Computed values

| compound | theory | result |
|---|---|---|
| cubic RuAl(110) on SiO2(100) [P4_12_12] | r2SCAN+rVV10 | shortest nearest-neighbour distance across the interface 1.84 Å |
| tetragonal HfSiS(001) on monoclinic Al2O3(100) | r2SCAN+rVV10 | shortest nearest-neighbour distance across the interface 3.09 Å; dipole potential step across the interface -0.05 eV |
| cubic LuRh2(110) on cubic AlSb(110) | r2SCAN+rVV10 | shortest nearest-neighbour distance across the interface 2.39 Å; dipole potential step across the interface -0.17 eV |
| hexagonal TaB2(10-11) on tetragonal AgGaS2(101) | r2SCAN+rVV10 | shortest nearest-neighbour distance across the interface 1.88 Å; dipole potential step across the interface 0.14 eV |
| P213 RhSi(110) on Fd-3m Si(110) | r2SCAN+rVV10 | shortest nearest-neighbour distance across the interface 2.26 Å; dipole potential step across the interface 0.03 eV |
| Pm-3m ScAl3(100) on P42/mnm TiO2(100) | r2SCAN+rVV10 | shortest nearest-neighbour distance across the interface 1.85 Å; dipole potential step across the interface -1.75 eV |
| cubic Ta(110) on tetragonal SrTiN2(001) | r2SCAN+rVV10 | shortest nearest-neighbour distance across the interface 2.09 Å; dipole potential step across the interface 3.73 eV |
| cubic AuZn(111) on rhombohedral Cr2O3(0001) | r2SCAN+rVV10 | shortest nearest-neighbour distance across the interface 2.06 Å; dipole potential step across the interface 0.90 eV |
| cubic Ta(110) on cubic AlAs(110) | r2SCAN+rVV10 | shortest nearest-neighbour distance across the interface 2.61 Å; dipole potential step across the interface 0.48 eV |
| tetragonal Nb5Se4(100) on orthorhombic Sb2S3(100) | r2SCAN+rVV10 | shortest nearest-neighbour distance across the interface 2.47 Å; dipole potential step across the interface -0.49 eV |
| hexagonal Re(0001) on rhombohedral Bi2Se3(0001) | r2SCAN+rVV10 | shortest nearest-neighbour distance across the interface 2.51 Å; dipole potential step across the interface 0.40 eV |
| P6/mmm YCu5(0001) on R-3c GaF3(0001) | r2SCAN+rVV10 | shortest nearest-neighbour distance across the interface 2.20 Å; dipole potential step across the interface -1.83 eV |
| TiSi2(010) [Fddd] on orthorhombic Zn2PN3(100) | r2SCAN+rVV10 | shortest nearest-neighbour distance across the interface 1.82 Å; dipole potential step across the interface 0.89 eV |
| cubic SrTl(100) on orthorhombic Cu2MgSiSe4(010) | r2SCAN+rVV10 | shortest nearest-neighbour distance across the interface 2.79 Å; dipole potential step across the interface -1.16 eV |
| hexagonal NbAu2(10-10) on hexagonal InN(10-10) | r2SCAN+rVV10 | shortest nearest-neighbour distance across the interface 1.97 Å; dipole potential step across the interface -0.43 eV |
| hexagonal Pt2Si3(10-10) on cubic PbTiO3(100) | r2SCAN+rVV10 | shortest nearest-neighbour distance across the interface 1.62 Å; dipole potential step across the interface 1.45 eV |